formula & space group & method & result & expt. \\
\hline
CdSbS2Cl & #62 & a calculation of effective masses (r2SCAN on HSE06's structure, without spin-orbit coupling) & hole effective mass in the lightest direction 2.08 m0; highest hole effective mass in any crystal direction 3.35 m0; VB1–VB2 splitting at the VBM 0.08 eV; smallest vertical gap to the next band up among states near the conduction band edge 0.00 eV; minimum energy spacing between the highest and second-highest valence bands near the band edge 0.00 eV; energy of the lowest opposite-spin conduction state above the conduction band minimum 0.00 eV & - \\
LuCd2InS4 & #164 & a calculation of effective masses (r2SCAN on HSE06's structure, without spin-orbit coupling) & hole effective mass in the lightest direction 0.67 m0; highest hole effective mass in any crystal direction 1.35 m0; VB1–VB2 splitting at the VBM 1.10 eV; smallest vertical gap to the next band up among states near the conduction band edge 1.61 eV; smallest r2SCAN-calculated vertical energy distance from the hole band to the next band near the VB edge 0.81 eV & - \\
stannite CZGS & - & a calculation of effective masses (r2SCAN on HSE06's structure, without spin-orbit coupling) & hole effective mass in the lightest direction 0.85 m0; highest hole effective mass in any crystal direction 0.89 m0; VB1–VB2 splitting at the VBM 0.00 eV; smallest vertical gap to the next band up among states near the conduction band edge 1.32 eV; minimum energy spacing between the highest and second-highest valence bands near the band edge 0.00 eV; larger of the average electron and hole effective masses in r2SCAN 0.86 m0 & - \\
ZnGa2GeO6 & R3 & a calculation of effective masses (r2SCAN on HSE06's structure, without spin-orbit coupling) & hole effective mass in the lightest direction 2.78 m0; highest hole effective mass in any crystal direction 3.72 m0; VB1–VB2 splitting at the VBM 0.14 eV; smallest vertical gap to the next band up among states near the conduction band edge 3.74 eV; minimum energy spacing between the highest and second-highest valence bands near the band edge 0.00 eV & - \\
Al4P2S3 & Cc & r²SCAN & hole effective mass in the lightest direction 1.44 m0; highest hole effective mass in any crystal direction 11.77 m0; hole density-of-states effective mass 3.32 m0; VB1–VB2 splitting at the VBM 0.22 eV; minimum energy spacing between the highest and second-highest valence bands near the band edge 0.12 eV; energy separation between the VBM and the opposite-spin valence band edge 0.00 eV & - \\
zircon-type lutetium orthophosphate & #141 & a calculation of effective masses (r2SCAN on HSE06's structure, without spin-orbit coupling) & hole effective mass in the lightest direction 2.63 m0; highest hole effective mass in any crystal direction 8.72 m0; VB1–VB2 splitting at the VBM 0.37 eV; smallest vertical gap to the next band up among states near the conduction band edge 0.42 eV; minimum energy spacing between the highest and second-highest valence bands near the band edge 0.02 eV & - \\
Li4ZnP2 & #160 & a calculation of effective masses (r2SCAN on HSE06's structure, without spin-orbit coupling) & hole effective mass in the lightest direction 0.20 m0; highest hole effective mass in any crystal direction 0.98 m0; VB1–VB2 splitting at the VBM 0.08 eV; smallest vertical gap to the next band up among states near the conduction band edge 0.35 eV; minimum energy spacing between the highest and second-highest valence bands near the band edge 0.00 eV & - \\
gallium antimonate & #65 & a calculation of effective masses (r2SCAN on HSE06's structure, without spin-orbit coupling) & hole effective mass in the lightest direction 1.10 m0; highest hole effective mass in any crystal direction 1.90 m0; VB1–VB2 splitting at the VBM 0.70 eV; minimum vertical separation between the two lowest conduction bands near the CBM (r2SCAN) 4.12 eV; minimum energy spacing between the highest and second-highest valence bands near the band edge 0.61 eV & - \\
lithium metaborate & #122 & a calculation of effective masses (r2SCAN on HSE06's structure, without spin-orbit coupling) & hole effective mass in the lightest direction 1.62 m0; highest hole effective mass in any crystal direction 2.01 m0; VB1–VB2 splitting at the VBM 0.28 eV; smallest vertical gap to the next band up among states near the conduction band edge 0.99 eV; minimum energy spacing between the highest and second-highest valence bands near the band edge 0.19 eV & - \\
ordered GeSe0.5S0.5 & #26 & a calculation of effective masses (r2SCAN on HSE06's structure, without spin-orbit coupling) & hole effective mass in the lightest direction 0.84 m0; highest hole effective mass in any crystal direction 1.25 m0; VB1–VB2 splitting at the VBM 0.66 eV; smallest vertical gap to the next band up among states near the conduction band edge 0.10 eV; minimum energy spacing between the highest and second-highest valence bands near the band edge 0.24 eV; energy of the lowest opposite-spin conduction state above the conduction band minimum 0.00 eV & - \\
CaGeN2 & #122 & a calculation of effective masses (r2SCAN on HSE06's structure, without spin-orbit coupling) & hole effective mass in the lightest direction 0.51 m0; highest hole effective mass in any crystal direction 2.16 m0; VB1–VB2 splitting at the VBM 0.67 eV; smallest vertical gap to the next band up among states near the conduction band edge 1.18 eV; minimum energy spacing between the highest and second-highest valence bands near the band edge 0.57 eV & - \\
LuZn3N3 & #194 & a calculation of effective masses (r2SCAN on HSE06's structure, without spin-orbit coupling) & hole effective mass in the lightest direction 0.60 m0; highest hole effective mass in any crystal direction 3.31 m0; VB1–VB2 splitting at the VBM 0.00 eV; smallest vertical gap to the next band up among states near the conduction band edge 1.10 eV; minimum energy spacing between the highest and second-highest valence bands near the band edge 0.00 eV; larger of the average electron and hole effective masses in r2SCAN 0.83 m0 & - \\
HgI2 & Pnma & a calculation of effective masses (r2SCAN on HSE06+D3's structure, without spin-orbit coupling) & hole effective mass in the lightest direction 1.01 m0; highest hole effective mass in any crystal direction 8.88 m0; VB1–VB2 splitting at the VBM 0.09 eV; smallest vertical gap to the next band up among states near the conduction band edge 0.17 eV; minimum energy spacing between the highest and second-highest valence bands near the band edge 0.00 eV & HgI2 (phase not stated): hole mass = 1.55 m_e (along c, polaron mass, at 5 K or lower, cyclotron resonance) \\
zincblende cuprous iodide & - & a calculation of effective masses (r2SCAN on HSE06's structure, without spin-orbit coupling) & hole effective mass in the lightest direction 0.90 m0; highest hole effective mass in any crystal direction 0.90 m0; VB1–VB2 splitting at the VBM 0.00 eV; smallest vertical gap to the next band up among states near the conduction band edge 3.54 eV; minimum energy spacing between the highest and second-highest valence bands near the band edge 0.00 eV; larger of the average electron and hole effective masses in r2SCAN 0.90 m0 & hole mass = 1.4 m_e (from emission band temperature shift, exciton-electron collision emission) \\
zincblende cadmium(II) sulfide & - & a calculation of effective masses (r2SCAN on HSE06+D3's structure, without spin-orbit coupling) & hole effective mass in the lightest direction 0.84 m0; highest hole effective mass in any crystal direction 0.84 m0; VB1–VB2 splitting at the VBM 0.00 eV; smallest vertical gap to the next band up among states near the conduction band edge 5.00 eV; minimum energy spacing between the highest and second-highest valence bands near the band edge 0.00 eV & CdS (wurtzite, P63mc): hole mass = 0.8 m_e \\
CaCdSn2O6 & #146 & a calculation of effective masses (r2SCAN on HSE06's structure, without spin-orbit coupling) & hole effective mass in the lightest direction 1.82 m0; highest hole effective mass in any crystal direction 7.34 m0; VB1–VB2 splitting at the VBM 0.25 eV; minimum vertical separation between the two lowest conduction bands near the CBM (r2SCAN) 4.12 eV; minimum energy spacing between the highest and second-highest valence bands near the band edge 0.01 eV & - \\
K2HgO2 & #139 & a calculation of effective masses (r2SCAN on HSE06's structure, without spin-orbit coupling) & hole effective mass in the lightest direction 3.35 m0; VB1–VB2 splitting at the VBM 0.00 eV; smallest vertical gap to the next band up among states near the conduction band edge 1.82 eV; minimum energy spacing between the highest and second-highest valence bands near the band edge 0.00 eV & - \\
rock-salt RbH & Fm-3m & a calculation of effective masses (r2SCAN on HSE06's structure, without spin-orbit coupling) & hole effective mass in the lightest direction 1.13 m0; highest hole effective mass in any crystal direction 1.13 m0; VB1–VB2 splitting at the VBM 3.00 eV; smallest vertical gap to the next band up among states near the conduction band edge 3.21 eV; minimum energy spacing between the highest and second-highest valence bands near the band edge 3.00 eV & - \\
NaGeTaO5 & C2/c & a calculation of effective masses (r2SCAN on HSE06's structure, without spin-orbit coupling) & hole effective mass in the lightest direction 3.57 m0; highest hole effective mass in any crystal direction 11.23 m0; VB1–VB2 splitting at the VBM 0.22 eV; smallest vertical gap to the next band up among states near the conduction band edge 0.46 eV; minimum energy spacing between the highest and second-highest valence bands near the band edge 0.01 eV & - \\
Ga3SbSe2Br2 & Imm2 & a calculation of effective masses (r2SCAN on HSE06's structure, without spin-orbit coupling) & hole effective mass in the lightest direction 0.12 m0; VB1–VB2 splitting at the VBM 0.91 eV; smallest vertical gap to the next band up among states near the conduction band edge 0.55 eV; minimum energy spacing between the highest and second-highest valence bands near the band edge 0.76 eV; larger of the average electron and hole effective masses in r2SCAN 0.37 m0 & - \\
BaTeO3 & P21/m & a calculation of effective masses (r2SCAN on HSE06's structure, without spin-orbit coupling) & hole effective mass in the lightest direction 0.55 m0; highest hole effective mass in any crystal direction 13.11 m0; VB1–VB2 splitting at the VBM 0.02 eV; smallest vertical gap to the next band up among states near the conduction band edge 1.05 eV; minimum energy spacing between the highest and second-highest valence bands near the band edge 0.00 eV & - \\
Ba2CdWO6 & R3 & a calculation of effective masses (r2SCAN on HSE06's structure, without spin-orbit coupling) & hole effective mass in the lightest direction 5.69 m0; highest hole effective mass in any crystal direction 7.27 m0; VB1–VB2 splitting at the VBM 0.21 eV; smallest vertical gap to the next band up among states near the conduction band edge 0.90 eV; minimum energy spacing between the highest and second-highest valence bands near the band edge 0.00 eV & - \\
ilmenite-type lithium metaarsenate & #148 & a calculation of effective masses (r2SCAN on HSE06's structure, without spin-orbit coupling) & hole effective mass in the lightest direction 3.14 m0; highest hole effective mass in any crystal direction 7.00 m0; VB1–VB2 splitting at the VBM 0.14 eV; smallest vertical gap to the next band up among states near the conduction band edge 1.94 eV; minimum energy spacing between the highest and second-highest valence bands near the band edge 0.01 eV & - \\
SrZn2As2 & P-3m1 & a calculation of effective masses (r2SCAN on HSE06's structure, without spin-orbit coupling) & hole effective mass in the lightest direction 0.28 m0; highest hole effective mass in any crystal direction 0.63 m0; VB1–VB2 splitting at the VBM 0.00 eV; smallest vertical gap to the next band up among states near the conduction band edge 0.56 eV; minimum energy spacing between the highest and second-highest valence bands near the band edge 0.00 eV; larger of the average electron and hole effective masses in r2SCAN 0.34 m0 & - \\